Cu2AlBSe4 (I-4) / GGA-PBEsol / C13: 70.01 GPa / C33: 121.7 GPa / C44: 49.66 GPa / Poisson's ratio (Hill): 0.306 / polycrystalline longitudinal sound velocity: 5.082 km/s / transverse sound velocity vt of the polycrystalline aggregate: 2.684 km/s
TiPtRu2 (P4/mmm) / SOGGA / C13: 224.7 GPa / C33: 404.4 GPa / C44: 213.3 GPa / free-carrier plasma energy averaged over all directions: 6.471 eV / basal-plane Drude plasma energy ħω_p: 6.580 eV / bare c-axis plasma frequency ωp,c: 6.247 eV
Ni2CuIn (P4/mmm) / GGA-PBEsol / C13: 142.3 GPa / C33: 213.1 GPa / C44: 105.5 GPa / Poisson's ratio (Hill): 0.312 / polycrystalline longitudinal sound velocity: 5.190 km/s / transverse sound velocity vt of the polycrystalline aggregate: 2.715 km/s
CdHfN2 (I41/amd) / SG4 / C13: 137.5 GPa / C33: 207.1 GPa / C44: 102.0 GPa / Poisson's ratio (Hill): 0.290 / polycrystalline longitudinal sound velocity: 5.472 km/s / transverse sound velocity vt of the polycrystalline aggregate: 2.973 km/s
CaCu2SiO4 (I-42m) / HSE (remark: doubtful: it relaxed to a cell whose proportions differ from the given one's by over 8%) / C13: 96.01 GPa / C33: 88.49 GPa / C44: 48.46 GPa / Poisson's ratio (Hill): 0.365 / polycrystalline longitudinal sound velocity: 5.665 km/s / transverse sound velocity vt of the polycrystalline aggregate: 2.609 km/s
TiIn3 (I4/mmm) / DFT-LDA / C13: 52.33 GPa / C33: 154.5 GPa / C44: 47.17 GPa / Poisson's ratio (Hill): 0.270 / polycrystalline longitudinal sound velocity: 4.409 km/s / transverse sound velocity vt of the polycrystalline aggregate: 2.475 km/s
Y2SnSe (R-3m) / GGA-PBEsol / C13: 55.91 GPa / C33: 101.8 GPa / C44: 60.51 GPa / free-carrier plasma energy averaged over all directions: 2.732 eV / basal-plane Drude plasma energy ħω_p: 2.979 eV / bare c-axis plasma frequency ωp,c: 2.154 eV
ZrIn2Si (I4/mmm) / HSE / C13: 47.75 GPa / C33: 153.4 GPa / C44: 34.93 GPa / Poisson's ratio (Hill): 0.298 / polycrystalline longitudinal sound velocity: 4.658 km/s / transverse sound velocity vt of the polycrystalline aggregate: 2.497 km/s
Mg2HgZnSe4 (I-42m) / GGA-PBEsol / C13: 44.85 GPa / C33: 64.02 GPa / C44: 23.62 GPa / Poisson's ratio (Hill): 0.351 / polycrystalline longitudinal sound velocity: 3.840 km/s / transverse sound velocity vt of the polycrystalline aggregate: 1.838 km/s
SrMgAgZn (R3m) / GGA-PBEsol / C13: 18.35 GPa / C33: 41.56 GPa / C44: 12.69 GPa / free-carrier plasma energy averaged over all directions: 5.478 eV / basal-plane Drude plasma energy ħω_p: 5.934 eV / bare c-axis plasma frequency ωp,c: 4.428 eV
FrInTe2 (P63/mmc) / DFT-LDA / C13: 22.08 GPa / C33: 59.72 GPa / C44: 14.82 GPa / Poisson's ratio (Hill): 0.320 / polycrystalline longitudinal sound velocity: 2.696 km/s / transverse sound velocity vt of the polycrystalline aggregate: 1.389 km/s
TaPdS2 (P-6m2) / GGA-PBEsol / C13: 89.15 GPa / C33: 462.1 GPa / C44: 25.15 GPa / free-carrier plasma energy averaged over all directions: 3.394 eV / basal-plane Drude plasma energy ħω_p: 3.500 eV / bare c-axis plasma frequency ωp,c: 3.173 eV
MgCdPt2O6 (R3) / GGA-PBEsol / C13: 151.1 GPa / C33: 188.9 GPa / C44: 104.2 GPa / Poisson's ratio (Hill): 0.327 / polycrystalline longitudinal sound velocity: 5.536 km/s / transverse sound velocity vt of the polycrystalline aggregate: 2.809 km/s
Cs2SCl4Br2 (I4/mmm) / HSE / C13: 6.04 GPa / C33: 13.20 GPa / C44: 5.52 GPa / Poisson's ratio (Hill): 0.263 / polycrystalline longitudinal sound velocity: 2.208 km/s / transverse sound velocity vt of the polycrystalline aggregate: 1.253 km/s
PtPd2Cd (P4/mmm) / HSE / C13: 157.1 GPa / C33: 186.4 GPa / C44: 82.34 GPa / Poisson's ratio (Hill): 0.383 / polycrystalline longitudinal sound velocity: 4.019 km/s / transverse sound velocity vt of the polycrystalline aggregate: 1.751 km/s
HgBe7S5Se3 (P3m1) / GGA-PBEsol / C13: 40.91 GPa / C33: 190.6 GPa / C44: 42.66 GPa / Poisson's ratio (Hill): 0.250 / polycrystalline longitudinal sound velocity: 5.960 km/s / transverse sound velocity vt of the polycrystalline aggregate: 3.440 km/s
CaHfNi2 (P4/mmm) / GGA-PBEsol / C13: 47.71 GPa / C33: 146.4 GPa / C44: 31.39 GPa / free-carrier plasma energy averaged over all directions: 4.558 eV / basal-plane Drude plasma energy ħω_p: 4.867 eV / bare c-axis plasma frequency ωp,c: 3.866 eV
BaCuZnGa (R3m) / GGA-PBEsol / C13: 19.21 GPa / C33: 77.94 GPa / C44: 10.85 GPa / Poisson's ratio (Hill): 0.301 / polycrystalline longitudinal sound velocity: 3.636 km/s / transverse sound velocity vt of the polycrystalline aggregate: 1.939 km/s
Mg4CdZnO6 (P-3m1) / GGA-PBEsol / C13: 88.89 GPa / C33: 315.9 GPa / C44: 76.14 GPa / median photon energy hν for optical transitions: 9.033 eV / Poisson's ratio (Hill): 0.266 / polycrystalline longitudinal sound velocity: 7.378 km/s
ordered NbAs0.5P0.5 (R3m) / GGA-PBEsol / C13: 163.6 GPa / C33: 255.6 GPa / C44: 122.1 GPa / free-carrier plasma energy averaged over all directions: 5.445 eV / basal-plane Drude plasma energy ħω_p: 5.014 eV / orientationally averaged ρλ figure of merit: 8.585 10⁻¹⁶ Ω m²
Ba2ZnSi (R3m) / GGA-PBEsol / C13: 4.75 GPa / C33: 33.15 GPa / C44: 2.76 GPa / free-carrier plasma energy averaged over all directions: 2.303 eV / basal-plane Drude plasma energy ħω_p: 2.370 eV / bare c-axis plasma frequency ωp,c: 2.163 eV
TaRhCu2 (I4/mmm) / GGA-PBEsol / C13: 176.2 GPa / C33: 266.2 GPa / C44: 128.2 GPa / free-carrier plasma energy averaged over all directions: 4.935 eV / basal-plane Drude plasma energy ħω_p: 5.608 eV / bare c-axis plasma frequency ωp,c: 3.187 eV
AuGeP (R3m) / GGA-PBEsol / C13: 41.63 GPa / C33: 345.8 GPa / C44: 14.31 GPa / Poisson's ratio (Hill): 0.302 / polycrystalline longitudinal sound velocity: 3.947 km/s / transverse sound velocity vt of the polycrystalline aggregate: 2.101 km/s
Ti3PtCo2 (P4/mmm) / GGA-PBEsol / C13: 164.3 GPa / C33: 290.3 GPa / C44: 65.66 GPa / largest local spin magnetic moment μ_spin: 0.460 μ_B / Poisson's ratio (Hill): 0.362 / polycrystalline longitudinal sound velocity: 5.411 km/s
Rh3NiGa2 (P-3m1) / HSE / C13: 131.2 GPa / C33: 369.5 GPa / C44: 93.21 GPa / largest local spin magnetic moment μ_spin: 1.384 μ_B / Poisson's ratio (Hill): 0.290 / polycrystalline longitudinal sound velocity: 5.709 km/s
BeMgSi2As4 (I-42m) / GGA-PBEsol / C13: 53.15 GPa / C33: 109.9 GPa / C44: 47.31 GPa / Poisson's ratio (Hill): 0.271 / polycrystalline longitudinal sound velocity: 5.657 km/s / transverse sound velocity vt of the polycrystalline aggregate: 3.170 km/s
Cd6ZnS7 (R3m) / GGA-PBEsol / C13: 45.10 GPa / C33: 104.8 GPa / C44: 16.18 GPa / Poisson's ratio (Hill): 0.364 / polycrystalline longitudinal sound velocity: 4.283 km/s / transverse sound velocity vt of the polycrystalline aggregate: 1.978 km/s
Hf3SSe5 (P3m1) / rVV10 / C13: 11.32 GPa / C33: 43.18 GPa / C44: 10.91 GPa / Poisson's ratio (Hill): 0.235
ZrInAl2 (I-4m2) / GGA-PBEsol / C13: 48.30 GPa / C33: 192.6 GPa / C44: 80.29 GPa / free-carrier plasma energy averaged over all directions: 4.560 eV / basal-plane Drude plasma energy ħω_p: 4.702 eV / bare c-axis plasma frequency ωp,c: 4.261 eV
LaCo2Si (R-3m) / HISS / C13: 77.71 GPa / C33: 172.6 GPa / C44: 18.98 GPa / Poisson's ratio (Hill): 0.343 / polycrystalline longitudinal sound velocity: 4.987 km/s / transverse sound velocity vt of the polycrystalline aggregate: 2.437 km/s
IrPdO2 (R-3m) / GGA-PBEsol / C13: 187.5 GPa / C33: 386.8 GPa / C44: 37.31 GPa / free-carrier plasma energy averaged over all directions: 2.953 eV / basal-plane Drude plasma energy ħω_p: 3.576 eV / orientationally averaged ρλ figure of merit: 25.64 10⁻¹⁶ Ω m²
Ti2GeO6 (P-31m) / GGA-PBEsol / C13: 153.8 GPa / C33: 338.4 GPa / C44: 148.3 GPa / Poisson's ratio (Hill): 0.261 / polycrystalline longitudinal sound velocity: 9.079 km/s / transverse sound velocity vt of the polycrystalline aggregate: 5.160 km/s